Computed values

Task: estimate the GGA-PBEsol result for Co2GeNi2Sn (space group Pmc2_1, No. 26).
Answer: ρ 9.572 g/cm^3, mean distance to the closest neighbouring atom 2.406 Å, a-axis length 3.859 Å, unit cell dimension b 7.425 Å, cell parameter along the c axis 5.165 Å and avg. NN distance at the Ge site (10 neighbors) 2.498 Å

Task: estimate the revTPSS result for Ba2AgSbO6 (space group I4/m) (-2.4% uniaxial strain along [001]) (remark: doubtful).
Answer: reciprocal of the direction-averaged inverse hole effective mass 1.727 mₑ

Task: estimate the HSE result for Ag2AuCu4In2 (space group C2/m, No. 12).
Answer: N(E) within ~0.2 eV of EF 0.233 states/eV per atom

Q: What does r²SCAN give for Ag2AuBi6Pd (space group P2, No. 3)?
A: The spectral reflectance at 589 nm is 68.50 %, the optical constant n at 589 nm is 2.328, the optical constant n at 193 nm is 0.801 and the extinction coefficient κ (λ = 193 nm) is 1.919.